Computed values

We ran AM05 on SnSTe (R3m) and found that its mean density of states in a window of roughly ±0.4 eV centred on EF is 0.299 states/eV per atom.

When Ni substituting for Ag in α′-Ag3In (Pm-3m) (16.7% Ni) is calculated with GGA-PBEsol, the mean density of states in a window of roughly ±0.4 eV centred on EF is 0.394 states/eV per atom.

We ran HSE on a substitutional Si impurity at the Ge site (4-fold site) in La₂Rh₄ZnGe₃ (lanthanum rhodium zinc germanide) (C222, No. 21) (1 in every 9 substituted) and found that its mean density of states in a window of roughly ±0.4 eV centred on EF is 0.418 states/eV per atom.

When a neutral Zn-site vacancy (site 1 of 3) in intermetallic Ca₂Zn₄InGa₃ (P4̄m2, No. 115) (periodic cell with 30 atoms) is calculated with LDA, the mean density of states in a window of roughly ±0.4 eV centred on EF is 0.379 states/eV per atom.

We ran LDA on intermetallic Fe₅Rh₃ (Im3̄m, No. 229) and found that its mean density of states in a window of roughly ±0.4 eV centred on EF is 1.042 states/eV per atom, its spin polarization near the Fermi level is -34.18 %, its polycrystalline shear modulus in the Voigt-Reuss-Hill approximation is 94.08 GPa, its VRH-averaged elastic modulus E is 247.8 GPa, its c11 is 302.9 GPa and its c12 is 187.5 GPa.

We ran WC on ZrVB4 (P6/mmm) and found that its mean density of states in a window of roughly ±0.4 eV centred on EF is 0.343 states/eV per atom.

When a substitutional Ge impurity at the Sn site in intermetallic AgGaSn₂ (P4/mmm, No. 123) (Ge doping level: 5%) is calculated with WC (remark: doubtful), the mean density of states in a window of roughly ±0.4 eV centred on EF is 0.359 states/eV per atom.

When Y2BiPS2 (P-4m2) is calculated with GGA-PBEsol (remark: doubtful), the mean density of states in a window of roughly ±0.4 eV centred on EF is 0.082 states/eV per atom and the formation energy referenced to the P4/nmm phases of YBiS and YPS is -32.65 meV/atom.

We ran vdW-DF2 on a substitutional Ba impurity at the La site in intermetallic La₂Ir₂Cu (C2/m, No. 12) (1 in every 12 substituted) and found that its mean density of states in a window of roughly ±0.4 eV centred on EF is 0.579 states/eV per atom.

When Hf2RhAu3 (P4mm) is calculated with MS1, the mean density of states in a window of roughly ±0.4 eV centred on EF is 0.418 states/eV per atom.

When YSi2 (P6/mmm) is calculated with HLE17, the mean density of states in a window of roughly ±0.4 eV centred on EF is 0.539 states/eV per atom.

We ran GAM on InBi (I4/m) and found that its mean density of states in a window of roughly ±0.4 eV centred on EF is 0.539 states/eV per atom.

We ran GGA-PBEsol on a substitutional Zn impurity at the Au site in intermetallic PdAu (C2/m, No. 12) (1 in every 18 substituted) and found that its mean density of states in a window of roughly ±0.4 eV centred on EF is 0.868 states/eV per atom.

We ran r²SCAN on a substitutional Pb impurity at the In site in La₂InGe₂ (lanthanum indium germanide) (P4/mbm, No. 127) (1 in every 6 substituted) and found that its mean density of states in a window of roughly ±0.4 eV centred on EF is 0.430 states/eV per atom.

When intermetallic TaWCo₉Cu (R3m, No. 160) is calculated with r²SCAN, the mean density of states in a window of roughly ±0.4 eV centred on EF is 0.741 states/eV per atom, the spin polarization near the Fermi level is -61.08 % and the maximum site-projected spin moment is 1.631 μB.

When Hf8B3C5 (I4/mmm) is calculated with GGA-PBEsol, the mean density of states in a window of roughly ±0.4 eV centred on EF is 0.316 states/eV per atom.

We ran r²SCAN on a substitutional Sn impurity at the Ge site in Ta₂Ge (tantalum germanide) (I4/mcm, No. 140) (Sn doping level: 25%) and found that its mean density of states in a window of roughly ±0.4 eV centred on EF is 0.572 states/eV per atom.

When FeCoNiB₃ (iron cobalt nickel boride) (Cm, No. 8) is calculated with BEEF-vdW, the mean density of states in a window of roughly ±0.4 eV centred on EF is 0.473 states/eV per atom, the spin polarization near the Fermi level is -5.08 % and the maximum site-projected spin moment is 1.094 μB.

We ran GGA-PBEsol on neutral Sn on the Rh site (9-fold site) in intermetallic HfRhSn (P6̄2c, No. 190) (periodic cell with 36 atoms) and found that its mean density of states in a window of roughly ±0.4 eV centred on EF is 0.489 states/eV per atom.

When CoNi3Cu2Al6 (P4mm) is calculated with LDA, the mean density of states in a window of roughly ±0.4 eV centred on EF is 0.358 states/eV per atom, the spin polarization near the Fermi level is 1.23 % and the maximum site-projected spin moment is 0.197 μB.

We ran optB86b-vdW on MgPt3 (Cmmm) and found that its mean density of states in a window of roughly ±0.4 eV centred on EF is 0.669 states/eV per atom.

We ran HISS on a neutral Pt vacancy in PtPd4Cu3 (Pmma) (32-atom cell) and found that its mean density of states in a window of roughly ±0.4 eV centred on EF is 0.389 states/eV per atom.

When a neutral W-site vacancy (next to 1 Ge and 9 Si) in VW₄Ge₂Si₈ (Fmm2, No. 42) (periodic cell with 45 atoms) is calculated with r2SCAN+SOC, the mean density of states in a window of roughly ±0.4 eV centred on EF is 0.249 states/eV per atom.

We ran LDA on intermetallic MoIr₃ (P6₃/mmc, No. 194) and found that its mean density of states in a window of roughly ±0.4 eV centred on EF is 0.630 states/eV per atom.